Simulation summary

| Formula | Case | Method | Remark | Result |
|---|---|---|---|---|
| gaseous Mo(EtCp)H2 | name: (ethylcyclopentadienyl)dihydridomolybdenum | G0W0@ωB97X-D3(BJ)//ωB97X-D3(BJ) | not checked against measurements | BE of occupied level 7 (levels counted from the highest, degeneracies grouped) 9.8 eV; BE of occupied level 8 (levels counted from the highest, degeneracies grouped) 9.8 eV; BE of occupied level 9 (levels counted from the highest, degeneracies grouped) 10.3 eV; BE of occupied level 10 (levels counted from the highest, degeneracies grouped) 10.3 eV; BE of occupied level 11 (levels counted from the highest, degeneracies grouped) 10.8 eV; BE of occupied level 12 (levels counted from the highest, degeneracies grouped) 12.6 eV |
| amorphous In-Ga-Zn oxide (In:Ga:Zn = 2:3:1) | Ga atom (bonded to 5 O at 1.86 to 2.09 Å), defect-free, quenched sample 8 | r²SCAN | such values missed their lab check; a learned potential made the glass | quadrupole interaction constant C_Q of the ⁷¹Ga nucleus -19.8 MHz; quadrupolar asymmetry parameter ηQ 0.54 |